| crystal | symmetry | case | method | remark | result | expt. |
|---|---|---|---|---|---|---|
| MgCdZn2Se3S | Cm, No. 8 | - | LDA | - | formation energy per atom -0.8 eV atom⁻¹ | - |
| BaSrZnAs2(11-20) slab | P3m1, No. 156 | 8.7 Å thick film | GGA-PBEsol | - | surface energy 0.4 J/m2 | - |
| FeCoPtNi | Pmmm, No. 47 | - | PET-OMat-S (machine-learned potential) | - | formation energy per atom -0.2 eV atom⁻¹ | - |
| CdZnAs2S6 | C2 | - | rev-vdW-DF2 | doubtful: it includes the strain energy of another functional's geometry | formation energy per atom -0.3 eV atom⁻¹ | - |
| CdHgSTe | R3m, No. 160 | - | GGA-PBEsol | - | a 4.375 Å; lattice parameter c 21.48 Å; ρ_calc 6.615 g/cm^3; mean nearest-neighbour distance 2.602 Å; smallest interatomic separation 2.510 Å | - |
| famatinite Cu3SbS4 | I-42m | Zn substituting for Cu (site 2 of 2), 16.7% Zn | r²SCAN | - | a 5.436 Å; lattice parameter c 10.77 Å; relative change in volume per atom 2.732 % | - |
| SnGe2(11-20) slab | P3m1, No. 156 | H-passivated thin film, t = 8.5 Å | r²SCAN | - | surface formation energy with respect to the bulk and H2 molecules 0.349 J/m2 | - |
| FeBiI | Pmn21, No. 31 | - | PET-OMat-S (machine-learned potential) | - | bulk elastic modulus 66 GPa | - |
| Fe2CoPt | Immm | (010) surface, 4.3 Å film | r²SCAN | doubtful: it includes the strain energy of another functional's geometry | surface energy 2.0 J/m2 | - |
| WIrO4(100) slab | Cmmm, No. 65 | 6.6 Å thick film | PET-MAD-S 1.6 (machine-learned potential) | - | surface energy 1.9 J/m2 | - |
| TaNb2WO8 | P-1, No. 2 | - | LDA | doubtful: it includes the strain energy of another functional's geometry | formation energy per atom -2.9 eV atom⁻¹ | - |
| orthorhombic BaI2 | Pnma | (010) surface, 8.2 Å film | optB88-vdW | doubtful: it includes the strain energy of another functional's geometry | surface energy 0.3 J/m2 | - |
| BeGeAsP | I212121, No. 24 | - | GGA-PBEsol | - | transverse acoustic velocity v_T in polycrystalline form 3.724 km s⁻¹; Θ_D (elastic) 463.4 K | - |
| Re2S3Se | P3m1, No. 156 | - | PBE+D3(BJ) | - | mean atomic volume 17 Å^3/atom | - |
| cubic GaP(110) slab | - | 3.9 Å thick film | HSE06@PBE | - | calculated band-gap energy 2.6 eV | bulk GaP (zincblende, F-43m): band gap = 2.35 eV (0 K) |
| YScTaNbO8 | P2, No. 3 | - | MACE-MPA-0 (machine-learned potential) | - | formation energy per atom -3.3 eV atom⁻¹ | - |
| FeTaN2(11-20) slab | P-6m2, No. 187 | 5.9 Å thick film | GGA-PBE | - | mean nearest-neighbour distance 1.966 Å; film thickness t from the outermost nuclear positions 4.368 Å; smallest interatomic separation 1.922 Å | - |
| CaAgP(10-10) slab | P-62m, No. 189 | 18.3 Å thick film | GGA-PBE | - | mean nearest-neighbour distance 2.734 Å; film thickness t from the outermost nuclear positions 17.17 Å; smallest interatomic separation 2.582 Å | - |
| InScZnO4(11-20) slab | R3m, No. 160 | 3.4 Å thick film | GGA-PBEsol | - | ionization potential (IP) 6.0 eV | - |
| GaScN2 | R3m | (11-20) surface, 9.9 Å film | GGA-PBEsol | - | conduction band minimum below the vacuum level 2.6 eV | - |
| SnSi2C3(100) slab | Imm2, No. 44 | 9.7 Å thick film | rSCAN | doubtful: it includes the strain energy of another functional's geometry | surface energy 2.5 J/m2 | - |
| PtCoO2 delafossite | - | neutral Co_Pt defect, periodic cell with 28 atoms | GGA-PBEsol | - | average DOS within approximately ±0.4 eV of the Fermi level 0.305 states/eV per atom; spin polarisation of the electronic states near the Fermi level -21.86 %; M_tot per cell 0.934 Bohr magnetons; largest on-site spin moment 0.867 Bohr magnetons | - |
| GeSiO4 | C2, No. 5 | - | GGA-PBEsol | - | formation energy per atom -2.2 eV atom⁻¹ | - |
| Ge2N2O(010) slab | Cmc21, No. 36 | 5.8 Å thick film | HSE06@PBE | - | calculated band-gap energy 2.7 eV | - |